HISS predicts that O vacancy with added S near the amorphous La$_2$O$_3$/amorphous SiO$_2$ interface (1.8 Å into the amorphous La2O3 from interface 1) (remark: one site in one model; a metastable level in HSE06; the glass itself may hold the carrier; includes a wider rearrangement of the stack; its depth differs with its charge; a broken-symmetry spin state; the same calculation in HSE06 missed its lab check) has a thermodynamic charge-state transition energy (-1/-2) measured from the valence band top of amorphous La$_2$O$_3$ of 5.20 eV.